the product complex of the gas-phase ligand exchange NiCp2 + AlCl3 → NiCpCl + AlCpCl2 (triplet) was studied in ωB97X-D3(BJ), where its Ni–C separation for the bond that undergoes scission in the reaction equals 4.85 Å, its MBO(Ni–C) for the bond broken during the reaction equals 0.00, its Al–Cl separation for the bond that undergoes scission in the reaction equals 2.24 Å, its MBO(Al–Cl) for the bond broken during the reaction equals 0.78, its separation of the nickel and chlorine atoms between which the reaction forms a bond equals 2.44 Å and its Mayer bond order of the Ni–Cl bond formed in the reaction equals 0.40. the gas-phase ligand exchange Ni(CH2CHCH2)Cp + Al(CH3)3 → Ni(CH2CHCH2)(CH3) + Al(CH3)2Cp was studied in ωB97X-D3(BJ), where its d(Ni-C) for the reacting bond of reactant 1 equals 2.08 Å, its first-reactant Mayer bond order for the Ni–C bond that undergoes reaction equals 1.74, its first reactant's Hirshfeld charge on nickel equals 0.10 e, its Al–C interatomic distance for the bond undergoing reaction in the second reactant equals 1.96 Å, its Mayer bond index for the Al-C bond that reacts in the second reactant equals 1.05 and its Hirshfeld charge at the Al center of the second reactant equals 0.59 e. Within ωB97X-D3(BJ), the transition state of the gas-phase ligand exchange Ni(CH2CHCH2)Cp + AlH3 → NiHCp + AlH2(CH2CHCH2) (singlet path, step 1 of 2) (remark: spin-contaminated) is found to have a Ni–C separation for the bond that undergoes scission in the reaction of 1.97 Å, a MBO(Ni–C) for the bond broken during the reaction of 1.71, an Al–H separation for the bond that undergoes scission in the reaction of 1.62 Å, a MBO(Al–H) for the bond broken during the reaction of 0.81, a separation of the nickel and hydrogen atoms between which the reaction forms a bond of 2.21 Å and a Mayer bond order of the Ni–H bond formed in the reaction of 0.14. Within ωB97X-D3(BJ), an intermediate of the gas-phase ligand exchange Ni(CH2CHCH2)Cp + BH3 → NiHCp + BH2CH2CHCH2 (singlet, with both the old and the new bonds) is found to have a Ni–C separation for the bond that undergoes scission in the reaction of 2.04 Å, a MBO(Ni–C) for the bond broken during the reaction of 1.15, a B–H separation for the bond that undergoes scission in the reaction of 1.37 Å, a MBO(B–H) for the bond broken during the reaction of 0.50, a separation of the nickel and hydrogen atoms between which the reaction forms a bond of 1.55 Å and a Mayer bond order of the Ni–H bond formed in the reaction of 0.50. Within ωB97X-D3(BJ), the product complex of the gas-phase protolysis Ni(CH2CHCH2)Cp + HCOOH → Ni(HCOO)Cp + CH3CHCH2 (singlet) is found to have a Ni–C separation for the bond that undergoes scission in the reaction of 2.03 Å, a MBO(Ni–C) for the bond broken during the reaction of 1.19, a H–O separation for the bond that undergoes scission in the reaction of 2.66 Å, a MBO(H–O) for the bond broken during the reaction of 0.00, a separation of the nickel and oxygen atoms between which the reaction forms a bond of 1.87 Å and a Mayer bond order of the Ni–O bond formed in the reaction of 0.65. Within ωB97X-D3(BJ), gaseous Ni(CO)4 (name: tetracarbonylnickel) is found to have a central atom–ligand distance d(Ni–C) of 1.836 Å, a minimum C-Ni-C angle of 109 deg and a maximum C-Ni-C angle of 110 deg. Within ωB97X-D3(BJ), gaseous Ni(CO)2(py) (name: dicarbonyl(pyridine)nickel) is found to have a central atom–ligand distance d(Ni–C) of 1.769 Å, a Ni–N separation of 2.017 Å, an angle between two Ni–C bonds of 120 deg and a bond angle ∠(C–Ni–N) of 120 deg. Within ωB97X-D3(BJ), the product complex of the gas-phase ligand exchange Ni(CH2CHCH2)2 + SiH2Cl2 → Ni(CH2CHCH2)Cl + SiH2ClCH2CHCH2 (singlet) is found to have a Ni–C separation for the bond that undergoes scission in the reaction of 2.11 Å, a MBO(Ni–C) for the bond broken during the reaction of 0.91, a Si–Cl separation for the bond that undergoes scission in the reaction of 3.06 Å, a MBO(Si–Cl) for the bond broken during the reaction of 0.12, a separation of the nickel and chlorine atoms between which the reaction forms a bond of 2.19 Å and a Mayer bond order of the Ni–Cl bond formed in the reaction of 0.76. the silylation channel of the gas-phase Ni(CH<sub>2</sub>CHCH<sub>2</sub>)<sub>2</sub> + Si<sub>2</sub>H<sub>6</sub> reaction leading to Ni(CH<sub>2</sub>CHCH<sub>2</sub>)(SiH<sub>3</sub>) + SiH<sub>3</sub>CH<sub>2</sub>CHCH<sub>2</sub> was studied in ωB97X-D3(BJ), where its d(Ni-C) for the reacting bond of reactant 1 equals 1.97 Å, its first-reactant Mayer bond order for the Ni–C bond that undergoes reaction equals 1.75, its first reactant's Hirshfeld charge on nickel equals 0.10 e, its length of the Si-Si bond of the second reactant that undergoes reaction equals 2.33 Å, its Si-Si Mayer bond order (reacting bond, second reactant) equals 0.95 and its Si Hirshfeld charge (reaction site, second reactant) equals 0.2 e. the gas-phase reaction Ni(CH<sub>2</sub>CHCH<sub>2</sub>)<sub>2</sub> + N<sub>2</sub>H<sub>4</sub> → Ni(CH<sub>2</sub>CHCH<sub>2</sub>)(NH<sub>2</sub>NH) + CH<sub>3</sub>CHCH<sub>2</sub> was studied in ωB97X-D3(BJ), where its d(Ni-C) for the reacting bond of reactant 1 equals 1.97 Å, its first-reactant Mayer bond order for the Ni–C bond that undergoes reaction equals 1.75, its first reactant's Hirshfeld charge on nickel equals 0.10 e, its H–N interatomic distance for the bond undergoing reaction in the second reactant equals 1.02 Å and its Mayer bond index for the H-N bond that reacts in the second reactant equals 0.99. gaseous Ni(CO)2(PH3)⁻ (doublet, anion of: dicarbonyl(phosphine)nickel) was studied in ωB97X-D3(BJ), where its central atom–ligand distance d(Ni–C) equals 1.758 Å, its Ni–P separation equals 2.116 Å, its angle between two Ni–C bonds equals 130 deg, its smallest C–Ni–P valence angle equals 114 deg and its ∠(C–Ni–P)_max equals 116 deg. NiCl<sub>2</sub> + Al(CH<sub>3</sub>)<sub>3</sub> → Ni(CH<sub>3</sub>)Cl + Al(CH<sub>3</sub>)<sub>2</sub>Cl (gas-phase ligand exchange) was studied in ωB97X-D3(BJ), where its r(Ni–C) for the bond formed in the first product equals 1.92 Å, its Mayer bond order of the first product's new nickel–carbon bond equals 1.07, its q_Ni (Hirshfeld, product 1) equals 0.45 e, its newly formed Al–Cl bond distance in product 2 equals 2.11 Å, its Mayer bond order of the second product's new aluminum–chlorine bond equals 1.14 and its partial atomic charge of aluminum in the second product (Hirshfeld method) equals 0.58 e. the transition state of the gas-phase silylation Ni(CH2CHCH2)Cp + SiH4 → Ni(CH2CHCH2)(SiH3) + CpH (singlet path) was studied in ωB97X-D3(BJ), where its length of the breaking Ni–C bond equals 2.01 Å, its Mayer bond order (MBO) of the Ni–C bond being broken equals 0.96, its length of the breaking H–Si bond equals 2.02 Å, its Mayer bond order (MBO) of the H–Si bond being broken equals 0.22, its Ni-Si distance (forming bond) equals 2.26 Å and its Mayer bond order of the developing nickel–silicon bond equals 0.65. Within ωB97X-D3(BJ), the product complex of the gas-phase protolysis NiCp2 + HCl → NiCpCl + CpH (triplet) is found to have a Ni–C separation for the bond that undergoes scission in the reaction of 2.48 Å, a MBO(Ni–C) for the bond broken during the reaction of 0.41, a H–Cl separation for the bond that undergoes scission in the reaction of 4.96 Å, a MBO(H–Cl) for the bond broken during the reaction of 0.00, a separation of the nickel and chlorine atoms between which the reaction forms a bond of 2.18 Å and a Mayer bond order of the Ni–Cl bond formed in the reaction of 0.88. gaseous Ni(CO)2(NCMe) (name: (acetonitrile)dicarbonylnickel) was studied in ωB97X-D3(BJ), where its central atom–ligand distance d(Ni–C) equals 1.772 Å, its Ni–N separation equals 1.933 Å, its angle between two Ni–C bonds equals 120 deg and its bond angle ∠(C–Ni–N) equals 120 deg. the gas-phase silylation Ni(CH2CHCH2)Cp + Si2H6 → Ni(SiH3)Cp + SiH3CH2CHCH2 was studied in ωB97X-D3(BJ), where its d(Ni-C) for the reacting bond of reactant 1 equals 1.94 Å, its first-reactant Mayer bond order for the Ni–C bond that undergoes reaction equals 1.96, its first reactant's Hirshfeld charge on nickel equals 0.10 e, its length of the Si-Si bond of the second reactant that undergoes reaction equals 2.33 Å, its Si-Si Mayer bond order (reacting bond, second reactant) equals 0.95 and its Si Hirshfeld charge (reaction site, second reactant) equals 0.2 e. the homogeneous gas-phase ligand-transfer reaction [Ni(allyl)(Cp)] + AlH(CH<sub>3</sub>)<sub>2</sub> → [NiH(Cp)] + Al(CH<sub>2</sub>CHCH<sub>2</sub>)(CH<sub>3</sub>)<sub>2</sub> was studied in ωB97X-D3(BJ), where its d(Ni-C) for the reacting bond of reactant 1 equals 1.94 Å, its first-reactant Mayer bond order for the Ni–C bond that undergoes reaction equals 1.96, its first reactant's Hirshfeld charge on nickel equals 0.10 e, its Al–H interatomic distance for the bond undergoing reaction in the second reactant equals 1.59 Å, its Mayer bond index for the Al-H bond that reacts in the second reactant equals 0.94 and its Hirshfeld charge at the Al center of the second reactant equals 0.55 e. the product complex of the gas-phase silylation Ni(CH2CHCH2)Cp + SiH4 → Ni(SiH3)Cp + CH3CHCH2 (singlet) was studied in ωB97X-D3(BJ), where its Ni–C separation for the bond that undergoes scission in the reaction equals 1.97 Å, its MBO(Ni–C) for the bond broken during the reaction equals 1.33, its H–Si separation for the bond that undergoes scission in the reaction equals 4.23 Å, its MBO(H–Si) for the bond broken during the reaction equals 0.00, its separation of the nickel and silicon atoms between which the reaction forms a bond equals 2.20 Å and its Mayer bond order of the Ni–Si bond formed in the reaction equals 0.85. Within ωB97X-D3(BJ), gaseous Ni(CO)3(NCMe) (name: (acetonitrile)tricarbonylnickel) is found to have a central atom–ligand distance d(Ni–C) of 1.816 Å, a Ni–N separation of 2.005 Å, an angle between two Ni–C bonds of 112 deg and a bond angle ∠(C–Ni–N) of 107 deg. Within ωB97X-D3(BJ), the reactant complex of the gas-phase protolysis NiCp2 + N2H4 → Ni(NH2NH)Cp + CpH (triplet) is found to have a Ni–C separation for the bond that undergoes scission in the reaction of 2.19 Å, a MBO(Ni–C) for the bond broken during the reaction of 1.89, a H–N separation for the bond that undergoes scission in the reaction of 1.01 Å, a MBO(H–N) for the bond broken during the reaction of 0.98, a separation of the nickel and nitrogen atoms between which the reaction forms a bond of 3.97 Å and a Mayer bond order of the Ni–N bond formed in the reaction of 0.00. gaseous Ni(CO)2(py)⁻ (doublet, anion of: dicarbonyl(pyridine)nickel) was studied in ωB97X-D3(BJ), where its central atom–ligand distance d(Ni–C) equals 1.753 Å, its Ni–N separation equals 1.937 Å, its angle between two Ni–C bonds equals 117 deg, its smallest C–Ni–N valence angle equals 121 deg and its ∠(C–Ni–N)_max equals 122 deg. Ni(CH<sub>2</sub>CHCH<sub>2</sub>)<sub>2</sub> + Si<sub>2</sub>H<sub>6</sub> → NiH(CH<sub>2</sub>CHCH<sub>2</sub>) + CH<sub>2</sub>CHCH<sub>2</sub>SiH<sub>2</sub>SiH<sub>3</sub> (gas-phase ligand exchange) was studied in ωB97X-D3(BJ), where its d(Ni-C) for the reacting bond of reactant 1 equals 1.97 Å, its first-reactant Mayer bond order for the Ni–C bond that undergoes reaction equals 1.75, its first reactant's Hirshfeld charge on nickel equals 0.10 e, its Si–H interatomic distance for the bond undergoing reaction in the second reactant equals 1.49 Å, its Mayer bond index for the Si-H bond that reacts in the second reactant equals 0.95 and its Si Hirshfeld charge (reaction site, second reactant) equals 0.2 e.